Computed values

| compound | space group | system | method | remark | result | experiment |
|---|---|---|---|---|---|---|
| bare (100)-oriented silicon surface with asymmetric dimers in a primitive (2×2) pattern | - | I atom (in I3Ti; bonded to Ti, and to Si of the surface; one of 2 alike) of reacted TiI4 (split into I3Ti (on Si) and I (on Si)), coverage 0.85 × 10¹⁴ cm⁻² | r2SCAN ΔSCF on r2SCAN+rVV10 geometries | not checked against measurements; other products may be lower | core-level I 3d5/2 binding-energy shift (relative to I bonded to Ti in gaseous titanium tetraiodide) -1.09 eV; initial-state part of the I 3d5/2 shift (relative to I bonded to Ti in gaseous titanium tetraiodide) 0.59 eV; final-state (screening) part of the I 3d5/2 shift (relative to I bonded to Ti in gaseous titanium tetraiodide) -1.68 eV | - |
| Ni(cyclo[CCHCHCHCH])Cp adsorbed on Ni(111) | - | - | rev-vdW-DF2 | - | shortest bond from adsorbate Ni to surface Ni 2.42 Å; shortest bond from adsorbate C to surface Ni 1.97 Å; longest Ni-C bond length within the adsorbate 2.17 Å; longest C-C bond length within the adsorbate 1.48 Å | - |
| interstitial H in non-crystalline Ga-Zn oxide of metal ratio Ga:Zn = 1:2 | - | charge state -1, H–Zn bond lengths 1.75, 1.79 and 1.90 Å, nearest H–O distance 2.54 Å | r²SCAN | a learned potential made the glass; this method's wavenumbers just missed their lab check | highest harmonic wavenumber of H 1286 cm-1; Bader charge of H -0.47 e | - |
| one H2 molecule on free-standing graphene with a divacancy | - | - | transition-state theory on r2SCAN+rVV10 | not checked against measurements; the molecule can also react with the sheet; rough, by a factor of ten or more; no tunnelling | log10 of the rate of crossing the barrier through the sheet in s⁻¹ (per opening, from the gas at 1 bar, 25 °C) -71.1; log10 of the prefactor for crossing the barrier through the sheet in s⁻¹ (per opening, from the gas at 1 bar, 25 °C) 2.1; log10 of the rate of crossing the barrier through the sheet in s⁻¹ (per opening, from the gas at 1 bar, 400 °C) -28.0; log10 of the prefactor for crossing the barrier through the sheet in s⁻¹ (per opening, from the gas at 1 bar, 400 °C) 4.4 | - |
| Ru (0001), bare | - | RuO4 adsorbed on a full inhibitor layer of C6H6 (bound by C6H6 → C6H6*; 2.5 per nm²), less one molecule per cell,, slab cell with a surface area of 1.57 nm² | r2SCAN+rVV10 | not checked against measurements | molecular adsorption energy (negative if bound) -4.82 eV | - |
| HCOOH* → HCOO* + H* on Rh(111) precovered with 4.0 C/nm² | - | lateral cell area: 1.01 nm² | rev-vdW-DF2 | this method missed its lab check on clean surfaces' barriers; the clean surface's value is doubtful | energy of the transition state less that on the clean surface, both relative to the gas 0.22 eV | - |
| the second transition state in the aqueous cleavage of the Si-N bond of Si(NH2)2F-NHSiH3 (a cluster model of silicon nitride) by acid hydrolysis with H3O⁺ | - | 1 further explicit water, etchant at 1 mol/L, associative path; at this point: 2 H transfers | B3LYP-D4/C-PCM | - | Si-N distance (bond to the leaving group) 1.715 Å; magnitude of the imaginary frequency 666 cm-1 | - |
| ZnInGaO4 | R3m | interstitial Na | r2SCAN with HSE06 band edges | a lower state may be missing | highest stable charge 1 e; lowest stable charge 0.00 e | - |
| monoclinic HfO2 | P21/c | C on O's site next to Y on Hf's site, charge +3, at a 3-fold site of O, C1 symmetry | PBEsol at r2SCAN's lattice | - | mean distance from C to 2 O neighbours (for the defect's C) 1.293 Å | - |
| reaction TiI₄* + AlI₃* → AlI₄* + TiI₃* on the Al-terminated Al₃Ti(110) surface | - | - | optB88-vdW//rev-vdW-DF2 | this method puts whole depositions too far uphill; a pose with a barely broken bond is lower | reaction energy (each species adsorbed separately) 0.83 eV | - |
| monoclinic (P21/c) ZrO2 with Ce on 6.25% of the cation sites | - | clamped to the polar phase's (001) plane at +2% biaxial strain, in its own lowest orientation, one quasi-random Zr30Ce2O64 cell | r²SCAN | not checked against measurements | shortest edge of the pseudocubic cell 5.193 Å; middle edge of the pseudocubic cell 5.200 Å; longest edge of the pseudocubic cell 5.411 Å | - |
| aqueous cleavage of the Ge-O bond of Ge(OH)3-OSiH3 (a cluster model of SiGe's oxide) by HF2⁻ with NH4⁺ | - | with 3 extra water molecules treated explicitly, 1 mol L⁻¹ preassembled etchant, via an associative pathway | ωB97M-V/SMD//B3LYP-D4 | this method missed its lab check; the vibrations don't confirm a saddle | Gibbs energy of the third transition state relative to the separated reactants (Ge-O breaks, 25 °C) 28.6 kJ/mol | - |
| Cl at the Σ7 (321)[-111] symmetric tilt grain boundary in fcc Ir | - | one solute atom per 0.83 nm² | r²SCAN | not checked against measurements | free-surface segregation energy from a substitutional site in bulk Ir (negative if bound) (solute left where the cleavage finds it) -5.98 eV | - |
| 4H-silicon carbide | - | boron diffusing interstitially, path: the lowest for long-range travel within one plane, charge +1 | HSE06 | not checked against measurements | migration barrier 1.12 eV; migration volume (positive if pressure raises the barrier) 8.2 Å³; slope of the migration barrier with tensile biaxial strain in the (001) plane -127 meV/%; slope of the migration barrier with tensile strain under uniaxial stress along [100] (minimum over orientations) -86 meV/%; slope of the migration barrier with tensile strain under uniaxial stress along [100] (maximum over orientations) -32 meV/% | - |
| OsHf | Pm-3m, no. 221 | r2SCAN-relaxed structure | HSE06 | - | product ρλ of resistivity and mean free path (constant mean free path) 36.2 ×10⁻¹⁶ Ω m² | - |
| gaseous Te(SH)⁺ | - | triplet, cation of: (sulfanyl)tellurium | ωB97M-V//ωB97X-D3(BJ) | the singlet is spin-contaminated, so the true gap may differ much; a ground state's spin is unsure | electronic energy of the singlet relative to the triplet 0.11 eV | - |
| the reaction Rh(CH2CHCH)(CO)2* → Rh(CO)2* + CH2CHCH* on Si-terminated MnP-type RhSi(011) (axes b < a < c) | - | - | RPBE//rev-vdW-DF2 | - | activation barrier from the adsorbed reactant 0.00 eV | - |
| gas-phase silylation Rh(cod)Cp + SiH4 → Rh(SiH3)(cod) + CpH | - | cod: 1,5-cyclooctadiene | transition-state theory with Eckart tunneling on r2SCAN-D4//ωB97X-D3(BJ) | not checked against measurements; one step's saddle wasn't found in DFT | log10 of the rate constant in cm³ molecule⁻¹ s⁻¹ (100 °C, high-pressure limit) -30.7; log10 of the rate constant in cm³ molecule⁻¹ s⁻¹ (200 °C, high-pressure limit) -26.3; log10 of the rate constant in cm³ molecule⁻¹ s⁻¹ (300 °C, high-pressure limit) -23.9; log10 of the rate constant in cm³ molecule⁻¹ s⁻¹ (400 °C, high-pressure limit) -22.2 | - |
| isolated Ar⁰–Ge⁰ atom pair | - | lowest-energy spin-unrestricted solution found | scalar-relativistic r2SCAN | - | net number of unpaired spins (1.1 Å apart) 2; net number of unpaired spins (1.2 Å apart) 2; net number of unpaired spins (1.3 Å apart) 2; net number of unpaired spins (1.4 Å apart) 2; net number of unpaired spins (1.5 Å apart) 2; net number of unpaired spins (1.6 Å apart) 2 | - |
| gaseous HfEtCl2⁻ | - | singlet, anion of: dichloro(ethyl)hafnium | ωB97X-D3(BJ) | - | Hf-C distance (center to ligand) 2.216 Å; Hf-Cl distance (center to ligand) 2.399 Å; smallest C-Hf-Cl angle 105 degrees; largest C-Hf-Cl angle 115 degrees; Cl-Hf-Cl angle 140 degrees | - |
| the gas-phase dissociative electron attachment e⁻ + SrH2 → SrH + H⁻ | - | - | B2GP-PLYP-D3(BJ)//ωB97X-D3(BJ) | not checked against measurements | thermochemical threshold energy at 0 K 1.75 eV | - |
| platinum silicide (201) surface | Pnma, no. 62 | outer planes as cut: Pt/Si/Si/Pt at depths of 0.0/0.3/0.6/0.9 Å, axes: 5.7 × 3.6 × 6.0 Å | rev-vdW-DF2 | not checked against measurements | work function 5.08 eV | PtSi (Pnma): work function 5.4 eV (approximate mid-value of reported values) |
| Mo(110) with 5.4 Cl per nm² on its terrace | - | etch step *MoO2 + *Cl → MoO2Cl(g) (the Mo is an adatom, and takes Cl from the terrace), 1.12 nm² cell | RPBE//r2SCAN+rVV10 | not checked against measurements; a lower path may exist; the product is barely a minimum | reverse barrier (from the adsorbed products) 0.07 eV | - |
| isolated H⁰–Sb⁰ atom pair | - | most stable electronic state found, E = 0 for the dissociated atoms | scalar-relativistic ωB97M-V | not checked against measurements | interaction energy (1.2 Å apart) 1.463 eV; interaction energy (1.3 Å apart) -0.429 eV; interaction energy (1.4 Å apart) -1.582 eV | - |